DFT results

1. AsOF (space group #4): r2SCAN + SOC VB spin splitting 7 meV, spin-orbit-induced spin splitting in the conduction band 40 meV, conduction band spin splitting parameter α$_c$ 0.16 eV Å